{"formula": "orthorhombic B5N2P3", "sg": "Imm2", "xc": "PET-OMAD-S (machine-learned potential)", "shear modulus (Hill average) [GPa]": 184.6, "Young's modulus (Hill average) [GPa]": 429.0}